According to RPBE, substitutional S (SRu) in elemental ruthenium (Ru) in P6₃/mmc, no. 194 (remark: not checked against measurements) has a site energy of S relative to its most favourable site, E_f − E_f,min of 0.00 eV. According to RPBE + Boltzmann transport, A15 Mo3Sn in Pm-3n (remark: the same calculation in r2SCAN missed its lab check) has a resistivity due to electron-phonon scattering at 295 K of 19.8 uOhm cm, a resistivity due to electron-phonon scattering at 373 K of 25.6 uOhm cm and a resistivity due to electron-phonon scattering at 673 K of 47.1 uOhm cm. At the r2SCAN+rVV10 level, a shorted capacitor of wurtzite Al0.75Y0.25N (0001) between Si-ended CoSi2(111) electrodes (8 cation planes thick, ordered alloy with zigzag chains of the rarer cation, fluorite-type CoSi2 strained to fit the film, abrupt single-domain model, at the interface that the polarization points away from) (remark: not checked against measurements; an electrode reconstructed) shows a d_int (last cation plane of the film to first plane of the electrode) of 2.35 Å, a first-layer buckling of the electrode of 0.06 Å, a Bader charge per unit area of the electrode half nearer the interface of 5.02 e/nm², an average net Bader charge of the outermost N in the film of -2.23 e and a signed distance from the film's outermost cation plane to its outermost nitrogen atom (outward positive) of 0.71 Å. According to optB88-vdW//rev-vdW-DF2, the reaction C₂H₅* + O* → C₂H₄* + OH* on the Cu(111) surface (remark: not checked against measurements) has a reaction energy for separately adsorbed reactants and products of -0.46 eV. At the DFT-PBEsol level, Mg-substituted Pbca HfO₂ (antipolar orthorhombic), Mg/(all cations) = 3.12%, compensating O vacancy site fraction = 1.56% (coherent with the (111) plane of the polar phase at +3% biaxial strain, in its own most stable orientation, one SQS supercell (Hf₃₁MgO₆₃)) (remark: not checked against measurements) shows a pseudocubic lattice parameter, shortest axis of 5.074 Å, an intermediate-length cell edge in the pseudocubic setting of 5.106 Å and a pseudocubic long-axis length of 5.288 Å. At the DFT (LDA) level, polar Pca2₁ orthorhombic ZrO₂ (single-domain (011) epitaxial film at +1% in-plane biaxial strain, 1 ∥ long axis, 3 ∥ polarization defined relative to the fluorite phase) (remark: not checked against measurements) shows a piezoelectric coefficient e33 of -1.77 C/m², a piezoelectric coefficient e31 of -1.55 C/m², a piezoelectric coefficient e32 of -1.84 C/m², a piezoelectric coefficient e15 of -0.28 C/m² and a piezoelectric coefficient e24 of 0.73 C/m². At the r2SCAN+rVV10//rev-vdW-DF2 level, the (310) surface of CuAl in C2/m (outer planes as cut: Cu/Al/Cu/Al at depths of 0.0/0.2/0.6/0.9 Å, axes: 12.1 × 4.1 × 6.9 Å) (remark: not checked against measurements) shows a surface energy (at mid-range chemical potentials) of 2.02 J m-2. According to DFT-r2SCAN, V_O + 1H defect complex in low-density a-InGaZnO₄, ρ = 5.24 g cm⁻³ (site-averaged value) (remark: a learned potential made the glass; not checked against measurements) has an insertion energy per H into the vacancy from H₂ gas, empty charge state 0, filled charge state +1, E_F = CBM (negative means favourable) of -0.41 eV and an insertion energy per H into the vacancy from H₂ gas, empty charge state +2, filled charge state +1, E_F = CBM (negative means favourable) of -0.51 eV. According to scalar-relativistic r2SCAN, an isolated neutral O–La atom pair (putative electronic ground state) has an excitation energy from the lowest to the next electron configuration found at 0.9 Å of 0.53 eV, an excitation energy from the lowest to the next electron configuration found at 1 Å of 0.67 eV, an excitation energy from the lowest to the next electron configuration found at 1.1 Å of 0.75 eV, an excitation energy from the lowest to the next electron configuration found at 1.2 Å of 0.83 eV, an excitation energy from the lowest to the next electron configuration found at 1.3 Å of 0.88 eV and an excitation energy from the lowest to the next electron configuration found at 1.5 Å of 0.92 eV. At the rev-vdW-DF2//r2SCAN+rVV10 level, the etch step (*CH2)(*O)2SiF + HF(g) → (*CH2)(*O)SiF2 + *OH (HF breaking the Si-O back bond; CH2 in place of one of the site's O neighbours) on α-cristobalite SiO2(101) with 4.9 single silanols per nm² (1.63 nm² cell) (remark: r2SCAN+rVV10 missed its lab check on barriers) shows an E(TS) − E(adsorbed reactants) of 1.58 eV, an energy of the transition state with respect to the infinitely separated reactants of 0.91 eV and a backward barrier of 0.72 eV. According to r2SCAN+rVV10, Ti-doped t-ZrO₂ (P42/nmc, 3.12% Ti on cation sites) (fully relaxed, single Zr₃₁TiO₆₄ SQS) (remark: not checked against measurements) has a mean high-frequency relative permittivity of 5.14. At the DFT-r2SCAN level, a Fe atom occupying a Si lattice site (FeSi) in beta-trisilicon tetranitride (spin magnetic moments of 5 and 4 μB in charge states -1 and -2, respectively) (remark: such barriers missed their lab check, and real ones can be far lower) shows a height of the crossing point above the initial-state minimum in the configuration coordinate diagram, electron capture at q = -1 of 0.64 eV and a ΔE_b for e⁻ capture (Marcus), initial charge state -1 of 0.54 eV.